Calculated properties

rhombohedral CdZn$_3$S$_4$ [R3m, #160], under an applied pressure of 3 GPa / PET-OMAD-S (machine-learned potential) (remark: without LO-TO splitting) / highest optical phonon frequency at Γ: 362 cm-1
rhombohedral RbAlSbH [R3m, #160] / DFT (r2SCAN) / lattice constant a: 4.400 Å / unit-cell parameter c: 19.81 Å / ρ: 3.528 g cm⁻³ / average nearest-neighbor distance ⟨d$_{NN}$⟩: 2.215 Å